First-principles data

- gallium diffusion along the Σ5 (210)[001] symmetric tilt grain boundary in fcc aluminum: RPBE (remark: the same calculation in r2SCAN missed its lab check) E(substitutional Ga) − E(most stable Ga state there) 0.00 eV, energy of the Ga_Al–V_Al pair relative to the most stable Ga state there 0.39 eV, energy penalty for Ga as an interstitial or interstitialcy relative to its most stable state there 0.19 eV